Calculated properties

Calculations on a slab cut parallel to the (100) plane of LaMnAs (about 8 Å thick (on the ordered crystal's own axes), with Pr for the outermost La) with DFT (PBEsol) yield a density of states N(E) averaged over approximately EF ± 0.2 eV of 1.733 states/eV per atom, a spin polarization P close to the Fermi level of 52.05 % and a maximum local spin moment of 2.120 Bohr magnetons. With DFT (r2SCAN), we obtain for the hcp Sc(10-11) surface (space group P63/mmc) (5.0 Å film) an average nearest-neighbor distance of 3.056 Å, a distance between the top and bottom atomic planes of the slab of 2.679 Å and a minimum distance between any two atoms of 3.007 Å.